Computed values

compound, space group, system, theory, remark, result
trigonal HfPt2Se5Te, "P3m1, trigonal", in the VPt2Se5Te lattice, GGA-PBEsol, -, DOS within ~0.2 eV of EF 0.190 states/eV per atom
hexagonal Mn3Al, "P63/mmc, hexagonal", -, GGA-PBEsol, not the ground state, DOS within ~0.2 eV of EF 1.563 states/eV per atom; spin polarization around the Fermi energy 57.26 %; maximum local spin moment 1.031 μ_B; MAE per atom (> 0 for easy axis) -0.157 meV atom⁻¹; Ku -2.199 MJ/m³; atomic orbital magnetic moment (most magnetic element) -0.003 μ_B
tetragonal Mn2PtNiN, "P4/mmm, tetragonal", pressurized to 10 GPa, TM, -, DOS within ~0.2 eV of EF 0.676 states/eV per atom; spin polarization around the Fermi energy -3.82 %; maximum local spin moment 3.272 μ_B
tetragonal Ca2InBi5, "I4/mmm, tetragonal", -, vdW-DF2, -, DOS within ~0.2 eV of EF 0.614 states/eV per atom
Pt4NiAl2Ge3, Amm2, -, HSE, -, DOS within ~0.2 eV of EF 0.280 states/eV per atom
tetragonal MgPt4PdSb, "P4/mmm, tetragonal", +1.5% (001) biaxial strain, v2-sregTM, -, DOS within ~0.2 eV of EF 0.391 states/eV per atom
rhombohedral BaMgAgGa, "R3m, rhombohedral", under uniaxial strain of +3.6% in the [0001] direction, HSE, -, DOS within ~0.2 eV of EF 0.507 states/eV per atom; mean magnitude of the group velocity on the Fermi surface 4.459 10⁵ m/s
Ru2CoPt4Cu, P4/mmm, -, PBEsol+SOC, -, DOS within ~0.2 eV of EF 1.217 states/eV per atom; maximum local spin moment 1.865 μ_B; largest magnitude of the atomic orbital moment μL 0.091 μ_B
tetragonal CdSnO2, "I-42d, tetragonal", -, WC, -, DOS within ~0.2 eV of EF 0.163 states/eV per atom
tetragonal Au2Ag2Ga, "P4/mbm, tetragonal", -, GGA-PBEsol, -, DOS within ~0.2 eV of EF 0.319 states/eV per atom
Ag2InBi2, P21/m, -, WC, doubtful, DOS within ~0.2 eV of EF 0.432 states/eV per atom
HfMoN2, P4/mmm, on the lattice of TiMoN2, LDA+SOC, -, DOS within ~0.2 eV of EF 0.535 states/eV per atom